Calculated properties

r2SCAN predicts that wurtzite-derived CdGeN2(1 0 0) surface has an ionization potential of 5.36 eV.
r2SCAN+rVV10 gives the (0001) facet of Cs2RaO2 (cesium radium oxide) (R-3m, #166) an ionization potential of 1.47 eV.
r2SCAN+rVV10 gives BN(1 1 0) surface (F-43m, #216) an ionization potential of 6.95 eV.
r2SCAN predicts that cubic FeS2(1 0 0) surface (spin polarization neglected) has an ionization potential of 5.22 eV.
r2SCAN predicts that the (0001) facet of Sr4Ta2O9 (strontium tantalum oxide) (P-3c1, #165) has an ionization potential of 2.72 eV.
r2SCAN+U+rVV10 predicts that the (1 1 0) facet of CuNb2O6 (copper niobium oxide) (P2_1/c, #14) has an ionization potential of 7.94 eV.
r2SCAN predicts that the (110) surface of GaAlSb2 (I-42d) has an ionization potential of 4.89 eV.
r2SCAN+rVV10 predicts that PtSbI(0 0 1) surface (P-1, #2) has an ionization potential of 5.55 eV.